[r2SCAN ΔSCF] C-type O3Y2, bismuth substitutional on yttrium (Bi_{Y}), charge +2, on the Y site with 6 O at 2.28 Å, atom: Bi with 6 O at 2.14 Å, part of the defect (remark: such values missed their lab check, which had only other elements; the frozen core may make Bi's shifts too large): initial-state component of the Bi 4f XPS chemical shift, referenced to bismuth substituting for yttrium in the 0 charge state = 1.29 eV